| compound | case | functional | remark | result |
|---|---|---|---|---|
| the aqueous cleavage of the Si-Ge bond of SiH(OH)2-GeH3 (a cluster model of SiGe) by water | 3 further explicit waters, in pure water, associative path | PBE0-D3(BJ)/SMD//B3LYP-D4 | this method missed its lab check | ΔG(separated reactants → reactant complex) at 25 °C 4.1 kJ mol⁻¹; ΔG of the first intermediate (adduct) vs. separated reactants at 25 °C 53.1 kJ mol⁻¹; relative free energy of TS2 at 25 °C (Si-Ge cleavage, separated reactants taken as zero) 77.0 kJ mol⁻¹; free energy of intermediate 2, with the bond cleaved and a new group on the centre, relative to the isolated reactants at 25 °C 59.5 kJ mol⁻¹; relative free energy ΔG of the bond-cleaved intermediate Int3 bearing a new group on the centre at 25 °C (separated reactants taken as zero) 46.6 kJ mol⁻¹; product-complex free energy at 25 °C, referenced to the free reactants -72.7 kJ mol⁻¹ |
| rupture of the Si–O linkage of Si(OH)2F-OSiH3 (a molecular model of SiO2) on attack by HF together with H3PO4 in water | with 3 extra water molecules treated explicitly, 1 mol L⁻¹ preassembled etchant, via an associative pathway | ωB97M-V/C-PCM//B3LYP-D4 | this method missed its lab check | ΔG(separated reactants → reactant complex) at 25 °C 31.1 kJ mol⁻¹; Gibbs energy of activation Δ‡G for TS1 measured from the isolated reactants (formation of the Si-F bond, 25 °C) 53.1 kJ mol⁻¹; ΔG of the first intermediate (adduct) vs. separated reactants at 25 °C 35.6 kJ mol⁻¹; ΔG‡(TS2, H transfer) measured from the separated reactants at 25 °C 47.6 kJ mol⁻¹; G(INT2, adduct) − G(separated reactants) at 25 °C 29.1 kJ mol⁻¹; product-complex free energy at 25 °C, referenced to the free reactants 41.9 kJ mol⁻¹ |
| the aqueous oxidation of the Si-Si bond of Si(GeH3)(SiH3)(OH)-SiH3 (a cluster model of SiGe) by H2O2 | 3 further explicit waters, etchant at 1 mol/L, multistep oxidation | ωB97M-V/SMD//B3LYP-D4 | this method missed its lab check | ΔG(separated reactants → reactant complex) at 25 °C 19.5 kJ mol⁻¹; Gibbs energy of the addition intermediate at 25 °C measured from the isolated reactants 76.7 kJ mol⁻¹; G(TS2) − G(separated reactants) at 25 °C (TS2: Si–O formation, Si–Si and O–O cleavage, 2 H transfers) 105.9 kJ mol⁻¹; product-complex free energy at 25 °C, referenced to the free reactants -500.6 kJ mol⁻¹ |
| Ge–O bond cleavage in Ge(OH)3-OSiH3, a cluster model of oxidized SiGe, via acidic hydrolysis with H3O⁺ in aqueous solution | extra explicit waters: 3, etchant: 1 M, mechanism: associative | LC-ωPBE-D3(BJ)/SMD//B3LYP-D4 | this method missed its lab check; probably too high, as the hydronium must stay beside the bond | ΔG(separated reactants → reactant complex) at 25 °C 30.7 kJ mol⁻¹; Gibbs energy of activation Δ‡G for TS1 measured from the isolated reactants (formation of the Ge-O bond, 25 °C) 55.2 kJ mol⁻¹; ΔG of the first intermediate (adduct) vs. separated reactants at 25 °C 52.4 kJ mol⁻¹; G(INT2, adduct) − G(separated reactants) at 25 °C 63.6 kJ mol⁻¹; free energy of the third transition state (Ge-O bond breaking with hydrogen transfer) with respect to the isolated reactants at 25 °C 65.0 kJ mol⁻¹; product-complex free energy at 25 °C, referenced to the free reactants 50.3 kJ mol⁻¹ |
| Si–N bond cleavage by aqueous NH2O⁻ in the silicon nitride cluster model Si(NH2)2(OH)-NHSiH3 | extra explicit waters: 3, etchant: 1 M, mechanism: associative | LC-ωPBE-D3(BJ)/SMD//B3LYP-D4 | this method missed its lab check | ΔG(separated reactants → reactant complex) at 25 °C -9.7 kJ mol⁻¹; Gibbs energy of activation Δ‡G for TS1 measured from the isolated reactants (formation of the Si-O bond, 25 °C) 39.5 kJ mol⁻¹; ΔG of the first intermediate (adduct) vs. separated reactants at 25 °C 14.5 kJ mol⁻¹; ΔG‡(TS2, H transfer) measured from the separated reactants at 25 °C 47.6 kJ mol⁻¹; G(INT2, adduct) − G(separated reactants) at 25 °C 51.2 kJ mol⁻¹; product-complex free energy at 25 °C, referenced to the free reactants -18.5 kJ mol⁻¹ |
| GeH2(OH)-SiH3 + H2O2 reaction in water (Ge–Si bond oxidation, cluster model of SiGe) | with 3 extra water molecules treated explicitly, 1 mol L⁻¹ etchant, oxidation via a multistep mechanism | ωB97M-V/SMD//B3LYP-D4 | this method missed its lab check | ΔG(separated reactants → reactant complex) at 25 °C 22.9 kJ mol⁻¹; G_rel of the 1st TS (Si–O formation with 2-fold H transfer, 25 °C, separated reactants as reference) 87.0 kJ mol⁻¹; Gibbs free energy of the intermediate (bond intact) relative to the separated reactants at 25 °C 57.7 kJ mol⁻¹; Gibbs energy of the second transition state relative to the separated reactants (Ge-O forms, Ge-Si breaks, O-O breaks and 2 H transfers, 25 °C) 95.7 kJ/mol; product-complex free energy at 25 °C, referenced to the free reactants -431.3 kJ mol⁻¹ |
| the aqueous cleavage of the Ge-O bond of Ge(OH)2F-OSiH3 (a cluster model of SiGe's oxide) by water | 3 further explicit waters, in pure water, associative path | r2SCAN-D4/SMD//B3LYP-D4 | this method missed its lab check | ΔG(separated reactants → reactant complex) at 25 °C 4.4 kJ mol⁻¹; Gibbs energy of activation Δ‡G for TS1 measured from the isolated reactants (formation of the Ge-O bond, 25 °C) 14.5 kJ mol⁻¹; ΔG of the first intermediate (adduct) vs. separated reactants at 25 °C -10.9 kJ mol⁻¹; G(INT2, adduct) − G(separated reactants) at 25 °C 1.4 kJ mol⁻¹; Int3 adduct free energy vs. free reactants (25 °C) 6.5 kJ mol⁻¹; Gibbs free energy of the fourth transition state (Ge-O bond cleavage) relative to the separated reactants at 25 °C 19.3 kJ mol⁻¹ |
| aqueous cleavage of the Si-C bond of SiF-CH2 at a corner of the cage Si4(CH2)6, whose other corners bear H (a cluster model of SiC) by OH⁻ | extra explicit waters: 3, etchant: 1 M, mechanism: associative | r2SCAN-D4/SMD//B3LYP-D4 | this method missed its lab check | ΔG(separated reactants → reactant complex) at 25 °C 32.9 kJ mol⁻¹; Gibbs energy of activation Δ‡G for TS1 measured from the isolated reactants (formation of the Si-O bond, 25 °C) 79.8 kJ mol⁻¹; Gibbs energy of the addition intermediate at 25 °C measured from the isolated reactants 56.5 kJ mol⁻¹; free energy of the second transition state (Si–C bond breaking and hydrogen transfer) relative to the isolated reactants at 25 °C 116.3 kJ mol⁻¹; product-complex free energy at 25 °C, referenced to the free reactants -80.3 kJ mol⁻¹ |